Calculated properties

the gas-phase reaction Co(CO)2(NO)(NH3) → Co(CO)(NO)(NH3) + CO was studied in a collision-limit estimate on ωB97M(2)//PBE0-D3(BJ) (remark: not checked against measurements; the functionals disagree widely), where its upper limit of log10 k∞ (k∞ in s⁻¹) at 200 °C equals -2.0, its upper limit of log10 k∞ (k∞ in s⁻¹) at 300 °C equals 1.5 and its upper limit of log10 k∞ (k∞ in s⁻¹) at 400 °C equals 3.9.
A Si atom (in C3H9Si; bonded to 3 C, and to O of the surface) of the adsorbed product of the step SiMe3(NMe2) → SiMe3* + NMe2* on bare MgO(100) (coverage 0.71 per nm²) was studied in PBEsol ΔSCF on r²SCAN+rVV10 geometries (remark: not checked against measurements; the product may have lower forms), where its chemical shift of the silicon 2p3/2 binding energy relative to Si with one N and 3 C neighbours in N,N-dimethyltrimethylsilylamine vapour equals -0.59 eV.
the Ti vacancy on Si/Ti-terminated FeB-type TiSi(001) (ideal cut, lowest-energy termination) was studied in DFT-r2SCAN (remark: not checked against measurements; may include the magnetism of the slab's underside; uses lower magnetic states in which it wasn't relaxed; this ideal face wouldn't be stable in equilibrium), where its effective formation energy at 300 °C relative to the stoichiometric bulk crystal equals 0.87 eV.
Within rev-vdW-DF2, adsorbed Cl atom on O-precovered Ru(0001), O precoverage 11.8 × 10¹⁴ cm⁻² (slab cell with a surface area of 1.02 nm²) is found to have a sum of net atomic Bader charges over the adsorbate of -0.32 e, a work function change upon adsorption, ΔΦ of -0.03 eV and a wavenumber of the stiffest harmonic adsorbate mode of 269 1/cm.
Si-terminated C54 TiSi2(010) under a thin melt-quenched TiN layer (layer of 44 atoms per nm², mean of 2 samples, cut with its top layer 0.72 Å above the next (Ti) layer, 163 Å² surface cell, with a the shortest axis and c the longest) was studied in DFT-r2SCAN (remark: a learned potential made the layer; the bare face reconstructs in this cell), where its d_Si-N (mean, added atom–substrate bonds) equals 1.87 Å, its d_Si-Ti (mean, added atom–substrate bonds) equals 2.75 Å, its d_Ti-N (mean, added atom–substrate bonds) equals 2.07 Å and its average Ti(ads)–Ti(substrate) bond distance equals 3.05 Å.
Within HSE06 on r²SCAN geometries, an H that isn't a hydroxyl's at an O vacancy holding one H (charge 0; with one electron trapped on metals) in gallium zinc oxide (amorphous, 5 Ga per 1 Zn) (remark: not checked against measurements; a learned potential made the glass; such forms are almost never the stable ones; some sites may ionize in a larger cell; some sites aren't minima in HSE06) is found to have an isotropic ¹H hyperfine coupling (mean over the 3 sites where it's bonded to 1 Ga and 1 Zn) of 91 MHz.
An interstitial Si atom in Ti<sub>2</sub>CN (space group I4<sub>1</sub>/amd, tetragonal) (ordered alloy) was studied in RPBE on r²SCAN geometries (remark: not checked against measurements), where its E<sub>sol</sub>(Si) vs. bulk Si equals 6.54 eV.
the reaction Mo(CO)2* → Mo(CO)* + CO* on Si-terminated hexagonal MoSi2(10-11) was studied in optB88-vdW//rev-vdW-DF2 (remark: the same calculation in rev-vdW-DF2 missed its lab check; the surface itself rearranges; only an estimate, as no saddle converged), where its activation barrier relative to the adsorbed reactant equals 0.77 eV.
monoclinic (P21/c) ZrO2 with Co on 6.25% of the cation sites and compensating vacancies on 3.12% of the O sites (stress-free, one quasi-random Zr30Co2O62 cell) was studied in r²SCAN+rVV10, where its crystal density equals 5.711 g cm⁻³ and its effective frequency of the polar lattice vibrations equals 347 1/cm.
Within ωB97M-V//r²SCAN+rVV10, CHF<sub>3</sub> on an a-SiO<sub>2</sub> surface with an OH density of 4.1 nm⁻² (adsorbed without dissociation, 0.69/nm²) (remark: the same calculation in r2SCAN+rVV10 missed its lab check; one small patch, and a learned potential made the glass; the surface is metastable, as it has a lower form) is found to have an adsorbate binding energy E<sub>b</sub> (more negative = stronger binding) of -0.41 eV.
Within a collision-limit estimate on ωB97M(2)//PBE0-D3(BJ), the gas-phase reaction SbH2(SiMe3) → SbH2 + SiMe3 (remark: not checked against measurements) is found to have an upper limit of log10 k∞ (k∞ in s⁻¹) at 200 °C of -10.9, an upper limit of log10 k∞ (k∞ in s⁻¹) at 300 °C of -5.9 and an upper limit of log10 k∞ (k∞ in s⁻¹) at 400 °C of -2.4.
the gas-phase reaction Al(CH3CH(CH3)O)(CH3)2 → Al(CH3)3 + CH3CHO was studied in ωB97M(2)//PBE0-D3(BJ) (remark: the same calculation in ωB97M-V missed its lab check on main-group barriers; the saddle lies below the separated products), where its activation enthalpy at 298 K (one step) equals 167.3 kJ/mol.
Within r²SCAN+rVV10, monoclinic (P21/c) ZrO2 with Ba on 6.25% of the cation sites and compensating vacancies on 3.12% of the O sites (clamped to the polar phase's (001) plane at -2% biaxial strain, in its own lowest orientation, one quasi-random Zr30Ba2O62 cell) (remark: not checked against measurements) is found to have a direction-averaged clamped-strain static permittivity of 19.4, a static permittivity normal to the film at fixed strain, with its long axis along the film's normal and its twofold axis in the film's plane of 17.4, a one third of the trace of the optical dielectric tensor of 4.89, a lowest eigenvalue of the clamped static dielectric tensor of 16.7, an ε<sub>2</sub>^S (static, ε<sub>1</sub>^S ≤ ε<sub>2</sub>^S ≤ ε<sub>3</sub>^S, principal values) of 20.5 and a largest principal static dielectric constant at fixed strain of 21.1.
An Al-for-Zr substitution in ordered Hf<sub>0.5</sub>Zr<sub>0.5</sub>O<sub>2</sub> (space group P2<sub>1</sub>, monoclinic) (ordered alloy) was studied in r²SCAN with HSE06 band edges (remark: such peaks were too low in GaN; this method missed its lab check on levels), where its PL peak position for radiative electron capture by the 0 charge state equals 3.32 eV.
Within DFT-r2SCAN, a vacancy–Ge defect pair (v<sub>O</sub>–Ge<sub>Al</sub>) in sapphire (Al<sub>2</sub>O<sub>3</sub>) (charge -1, atom: O with 3 Al at 1.78 to 1.89 Å and 1 Ge at 2.14 Å, 2.1 Å from the defect) (remark: the vacancy's electrons may be shared out unevenly) is found to have a ground-state partial charge on oxygen from Bader analysis of -1.61 e and a defect-induced change in the Bader charge on oxygen of 0.07 e.
Within scalar-relativistic r²SCAN, an isolated Ar⁰–Nb⁰ atom pair (lowest electronic state found, relative to the separated-atom limit) (remark: not checked against measurements) is found to have an interatomic potential energy U(r) at r = 0.25 Å of 7997.4 eV, an interatomic potential energy U(r) at r = 0.3 Å of 5267.0 eV, an interatomic potential energy U(r) at r = 0.35 Å of 3675.8 eV, an interatomic potential energy U(r) at r = 0.4 Å of 2581.9 eV, an interatomic potential energy U(r) at r = 0.45 Å of 1837.1 eV and an interatomic potential energy U(r) at r = 0.5 Å of 1348.2 eV.